Calculated properties

- Ti at the Σ7 (321)/[$\bar{1}$11] symmetric tilt GB in bcc Mo, solute on the most highly compressed Mo site, 0.93 nm² of boundary per solute atom: r2SCAN (remark: this method missed its lab check) segregation energy from a substitutional site in bulk Mo (negative if bound) 0.21 eV